Nb2AlC MAX phase (P63/mmc), (11-20) surface, 7.7 Å film by GGA-PBEsol → E_surf 2.9 J/m^2
Y2ScAlO6 (R-3), (11-20) surface, 10.9 Å film by LDA (remark: doubtful: it includes the strain energy of another functional's geometry) → E_surf 1.5 J/m^2
Al2GeSiO7 (Cm), (010) surface, 7.8 Å film by r2SCAN+D3(BJ)-ATM → E_surf 1.9 J/m^2
CsCl-type CsI(110) slab, film 13.2 angstroms in thickness by r²SCAN (remark: doubtful: it includes the strain energy of another functional's geometry) → E_surf 0.1 J/m^2
Sn₃CGe₂(112̄0) slab (P3m1, no. 156), film 4.1 angstroms in thickness by GGA-PBE (remark: doubtful: it includes the strain energy of another functional's geometry) → E_surf 0.4 J/m^2
SrCdF4 (R-3m), (11-20) surface, 7.9 Å film by revTPSS (remark: doubtful: it includes the strain energy of another functional's geometry) → E_surf 0.4 J/m^2
T′-Nd₂CuO₄(100) slab, film 3.9 angstroms in thickness by GGA-PBE → E_surf 0.9 J/m^2
ordered Cd₀.₅Zn₀.₅Te(110) slab (I4̄2d, no. 122), film 4.5 angstroms in thickness by PET-OMat-S (machine-learned potential) → E_surf 0.2 J/m^2
trirutile-type MgTa₂O₆(001) slab, film 9.2 angstroms in thickness by CHGNet 0.3.0 (machine-learned potential) → E_surf 1.5 J/m^2
ordered TaAs₀.₅P₀.₅(010) slab (Imm2, no. 44), film 6.8 angstroms in thickness by GGA-PBEsol (remark: doubtful: it includes the strain energy of another functional's geometry) → E_surf 2.7 J/m^2
ordered W₀.₄Mo₀.₆(010) slab (Fmmm, no. 69), film 4.4 angstroms in thickness by EAM (force field) → E_surf 2.3 J/m^2
ordered PbS₀.₈Se₀.₂(112̄0) slab (R3̄m, no. 166), film 8.4 angstroms in thickness by r²SCAN (remark: doubtful: it includes the strain energy of another functional's geometry) → E_surf 0.3 J/m^2
CsI₃(001) slab (Pnma, no. 62), film 10.5 angstroms in thickness by GGA-PBEsol (remark: doubtful: it includes the strain energy of another functional's geometry) → E_surf 0.1 J/m^2
rock salt HfN(110) slab, film 4.8 angstroms in thickness by PET-MAD-S 1.6 (machine-learned potential) → E_surf 3.0 J/m^2
AgLiCl2 (R-3m), (10-10) surface, 8.6 Å film by LDA (remark: doubtful: it includes the strain energy of another functional's geometry) → E_surf 0.4 J/m^2
w-BN (P63mc), (11-20) surface, 12.7 Å film by GGA-PBE (remark: doubtful: it includes the strain energy of another functional's geometry) → E_surf 2.2 J/m^2
ZrGeO₄(010) slab (Cmmm, no. 65), film 10.0 angstroms in thickness by GGA-PBE (remark: doubtful: it includes the strain energy of another functional's geometry) → E_surf 1.1 J/m^2
FeSi-type RuSi(001) slab (P2₁3, no. 198), film 9.4 angstroms in thickness by GGA-PBE (remark: doubtful: it includes the strain energy of another functional's geometry) → E_surf 2.0 J/m^2
fcc Ni(110) slab, film 8.7 angstroms in thickness by GGA-PBEsol (remark: doubtful: it includes the strain energy of another functional's geometry) → E_surf 3.1 J/m^2; vs experiment: Ni (Fm-3m): mean surface energy 1.9 J/m² (solid-vapour, near melting point)
HfGeO₄(100) slab (Cmmm, no. 65), film 9.7 angstroms in thickness by MACE-MPA-0 (machine-learned potential) → E_surf 0.8 J/m^2
TiAl₂(100) slab (Cmmm, no. 65), film 3.9 angstroms in thickness by EAM (force field) → E_surf 1.2 J/m^2
Au₆Ag(001) slab (C2/m, no. 12), film 12.7 angstroms in thickness by GGA-PBEsol → E_surf 1.2 J/m^2
ScTaC2 (R-3m), (11-20) surface, 6.4 Å film by GGA-PBEsol (remark: doubtful: it includes the strain energy of another functional's geometry) → E_surf 3.3 J/m^2
SrAlSi(112̄0) slab (P6̄m2, no. 187), film 10.6 angstroms in thickness by GGA-PBEsol → E_surf 1.0 J/m^2